Simulation summary

formula  symmetry  case  functional  remark  formation energy [eV]
M-Nb2O5  -  neutral niobium vacancy, Wyckoff position 8i (0.4, 0, 0), Nb-rich limit  r2SCAN  -  11.07
K3Lu(PO4)2  P-3  neutral potassium vacancy, under K-rich growth conditions, 1a site at x = 0, y = 0, z = 0  r2SCAN  -  4.92
Ti3WN4  Pm-3m  neutral tungsten vacancy, tungsten-rich environment  r2SCAN  Another defect let the crystal relax to a form that is 10 meV per atom lower, so the crystal may be unstable, though in a metal so small a gain may come from the sampling of k-points  -2.24
Pr3UO6Cl3  P6_3/m  neutral chlorine vacancy, chlorine-rich environment  r2SCAN  -  2.87
KAlH4P4O14  P-1  neutral oxygen vacancy, Wyckoff position 2i (0.31, 0.78, 0.34), O-rich limit  r2SCAN+rVV10  -  3.63
Ba2NF  R-3m  neutral nitrogen vacancy, nitrogen-rich environment  r2SCAN  -  2.15
AgMg2GaS4  I-42m  neutral sulfur vacancy, sulfur-rich environment  r2SCAN  -  3.34
L12 LuAl3  -  neutral aluminum vacancy, aluminum-rich environment  r2SCAN  -  1.53
brownmillerite-type Sr2Co2O5  Ima2  neutral strontium vacancy, strontium-rich environment  r2SCAN+U  -  7.62
CaNi2Ge2  I4/mmm  neutral calcium vacancy, calcium-rich environment  r2SCAN  -  3.53
SrP2  P2_1/c  neutral strontium vacancy, under Sr-rich growth conditions, 2a site at x = 0, y = 0, z = 0  r2SCAN  -  4.10
YCu2  Imma  neutral yttrium vacancy, yttrium-rich environment  r2SCAN  -  3.00
BiSbTe3  R3m  neutral Sb vacancy, Sb-rich  r2SCAN+rVV10  -  1.13
SrScSi4N7  P6_3mc  neutral silicon vacancy, under Si-rich growth conditions, 2a site at x = 0, y = 0, z = 0.45  r2SCAN  -  8.21
Ba2CaMoO6  Fm-3m  neutral Ba vacancy, Ba-rich  r2SCAN  -  8.90
Sc2SiSe  Cmcm  neutral Si vacancy, Si-rich  r2SCAN  -  2.60
Sn5Te6  R-3m  neutral Sn vacancy, site 3a at 0 0 0, Sn-rich  r2SCAN+rVV10  -  0.82
MoFe2B4  Immm  neutral boron vacancy, Wyckoff position 4i (0, 0, 0.43), B-rich limit  r2SCAN  -  0.65
CaH2P2O7  C2/c  neutral oxygen vacancy, 8f (0.19, 0.17, 0.17), under oxygen-rich growth conditions  r2SCAN  -  3.89
Ag2SnSe2S  Cmc2_1  neutral selenium vacancy, selenium-rich environment  r2SCAN+rVV10  -  1.04
IrAg2Zn3  Cmmm  neutral Ir vacancy, Ir-rich  r2SCAN  -  0.91
GdTaO4  P2/c  neutral gadolinium vacancy, gadolinium-rich environment  r2SCAN  -  14.70
CsRb2SiF7  P4/mbm  neutral rubidium vacancy, rubidium-rich environment  r2SCAN  -  5.53
Sc2SbS  Pnma  neutral sulfur vacancy, sulfur-rich environment  r2SCAN  -  4.88